{"formula": "Ba3Au2As4", "sg": "C2/m", "xc": "DFT-HSE06", "calculated electronic band gap [eV]": 0.00}
{"formula": "TaV2B4", "sg": "Immm", "xc": "DFT-r2SCAN", "maximum ρλ over the transport axes [×10⁻¹⁶ Ω m²]": 12.0}
{"formula": "EuSnSbO₆", "sg": "P312, trigonal", "xc": "DFT-r2SCAN", "effective density of states in the valence band at 300 K [cm^-3]": 3.3e+20, "valence-band separation E_v1 − E_v2 within the VBM spin channel [eV]": 0.02, "energy separation between the spin-up and spin-down valence-band maxima [eV]": 0.28}
{"formula": "Pd5Ge3", "sg": "C2/c", "xc": "DFT-r2SCAN", "calculated electronic band gap [eV]": 0.00}
{"formula": "VNi₄Cu₃", "sg": "I4/mmm, tetragonal", "xc": "DFT-r2SCAN", "stiffness coefficient c11 [GPa]": 264, "stiffness coefficient c12 [GPa]": 171, "stiffness coefficient c13 [GPa]": 176, "stiffness coefficient c33 [GPa]": 252, "stiffness coefficient c44 [GPa]": 116, "stiffness coefficient c66 [GPa]": 122}
{"formula": "Ca₆N₃H₂Br", "sg": "P3̄m1, trigonal", "xc": "DFT-r2SCAN", "compression modulus [GPa]": 57}
{"formula": "Sc₁₁Nb₃O₂₄", "sg": "P1, triclinic", "xc": "DFT-r2SCAN", "stiffness coefficient c11 [GPa]": 341, "stiffness coefficient c12 [GPa]": 107, "stiffness coefficient c13 [GPa]": 115, "stiffness coefficient c22 [GPa]": 333, "stiffness coefficient c23 [GPa]": 106, "stiffness coefficient c33 [GPa]": 311}
{"formula": "ε-Fe₃Ge", "xc": "DFT-r2SCAN", "intraband plasma frequency [eV]": 4.84, "Fermi velocity v_F (rms) [×10⁵ m/s]": 4.50, "electrical resistivity times electron MFP [×10⁻¹⁶ Ω m²]": 11.3, "minimum plasma frequency [eV]": 4.46, "ω_p,max [eV]": 5.51, "product of resistivity and electron mean free path along the most favourable axis [×10⁻¹⁶ Ω m²]": 8.86}
{"formula": "Ti₂NbAu", "sg": "P4/mmm, tetragonal", "xc": "DFT-r2SCAN", "imaginary part of the interband dielectric function at 3 eV": 16, "imaginary part of the interband dielectric function at 5 eV": 8.2}
{"formula": "La2NiIr3Ge4", "sg": "P-4m2", "xc": "DFT-r2SCAN", "La 5d partial density of states at the Fermi level per eV per La atom": 0.61, "La 4f partial density of states at the Fermi level per eV per La atom": 0.079, "Ni 3d partial density of states at the Fermi level per eV per Ni atom": 0.50, "Ir 5d partial density of states at the Fermi level per eV per Ir atom": 0.49, "Ge 4s partial density of states at the Fermi level per eV per Ge atom": 0.034, "Ge 4p partial density of states at the Fermi level per eV per Ge atom": 0.35}
{"formula": "Ag₃Ga₂Sn", "sg": "Cmcm, orthorhombic", "xc": "DFT-r2SCAN", "R(450 nm) [%]": 71, "R(550 nm) [%]": 76, "R(633 nm) [%]": 79, "R(650 nm) [%]": 78}
{"formula": "Y₄Ni₃Pt", "sg": "Pm, monoclinic", "xc": "DFT-r2SCAN", "Y 4d electron count per atom (filled states)": 2.1, "occupied Y 4d band centre relative to E_F [eV]": -2.15, "Ni 3d electron count per atom (filled states)": 8.9, "occupied Ni 3d band centre relative to E_F [eV]": -1.73, "Pt 5d electron count per atom (filled states)": 9.0, "occupied Pt 5d band centre relative to E_F [eV]": -3.83}
{"formula": "K2LiNbO4", "sg": "P21/c", "xc": "DFT-r2SCAN", "volume [Å^3/atom]": 16.3}
{"formula": "C₁₀H₁₄Br₂Ru", "sg": "P1̄, triclinic", "xc": "r2SCAN+rVV10", "ruthenium electric field gradient (V_zz) [×10²¹ V/m²]": 9.31, "η_Q(Ru)": 0.63, "magnitude of e²qQ/h at the Ru site [MHz]": 104, "highest-frequency Ru NQR line [MHz]": 29.1}
{"formula": "BaCaFeN2", "sg": "C2/m", "xc": "DFT-r2SCAN", "calculated electronic band gap [eV]": 0.98}
{"formula": "Ca3Co4P4", "sg": "I-43m", "xc": "r2SCAN with spin–orbit coupling", "μ_orb of Co (spins ∥ a) [Bohr magnetons]": 0.011}